Simulation summary

| Crystal | Symmetry | Case | Method | Result | measured |
|---|---|---|---|---|---|
| tetragonal SrWO<sub>4</sub> | - | - | GGA-PBE | unit-cell parameter a 5.487 Å; c-axis length 12.13 Å | a = 5.417, c = 11.951 Å (scheelite) |
| CaMgC<sub>2</sub>N<sub>4</sub> | #12 | (010) surface plane, 8.6 Å thick film | GGA-PBE | CBM depth below vacuum 1.58 eV | - |